Calculated properties

Compound; Symmetry; Theory; Electronic density of states near the Fermi level (within about 0.4 eV) [states/eV per atom]
Mo3C2Si; P6_3/mmc; r2SCAN meta-GGA; 0.648